Calculated properties

According to DFT-PBEsol, CdZn5Se6 [P3m1] has a volume of 23.3 Å³/atom.
According to PET-OMat-S (machine-learned potential), Ru2CoAl3 [P4/mmm] has a min. optical phonon freq. at Γ (imag. as negative) of 127.5 1/cm.
According to DFT (r2SCAN), Mg3TiAg4 [P4/mmm] has a theoretical density of 6.439 g/cm3, an average nearest-neighbour interatomic distance of 2.830 Å, a unit-cell parameter a of 4.661 Å, a c of 6.556 Å and a mean bond length between the Ti site and its 8 nearest neighbours of 2.810 Å.
According to HSE12+SOC, In2Y6Ga3Si [I4mm] has a volume of 23.7 Å³/atom.